Al2In2PAs3 in R3m, no. 160, point defect V_As^0 (next to 4 In), simulation box of 32 atoms / revPBE / theoretical HOMO-LUMO gap 0.000 eV
InBP2 in R3m, Sn substituting for In, 1 in 7 / DFT-LDA (remark: doubtful: it includes the strain energy of another functional's geometry) / energy of substitution 0.64 eV